First-principles data

DFT (PBE) predicts that ScZrGa₂ (110) [#47] (4.8 Å thick) has a near-Fermi-level density of states (DOS, window half-width ≈ 0.2 eV) of 0.983 states/eV per atom.
DFT-LDA predicts that Ni₂GeSi (100) [#4] (4.6 Å thick) has a near-Fermi-level density of states (DOS, window half-width ≈ 0.2 eV) of 0.409 states/eV per atom.
r2SCAN+D3(BJ) gives the (100) facet of BaSi (barium monosilicide) [#63] (7.4 Å thick) a near-Fermi-level density of states (DOS, window half-width ≈ 0.2 eV) of 0.749 states/eV per atom.
r2SCAN meta-GGA gives Nb₂Cr₂CN (010) [#11] (7.6 Å thick) (remark: doubtful) a near-Fermi-level density of states (DOS, window half-width ≈ 0.2 eV) of 0.484 states/eV per atom, a spin polarization near the Fermi level of 13.49 % and a highest spin magnetic moment among all atomic sites of 2.152 μB.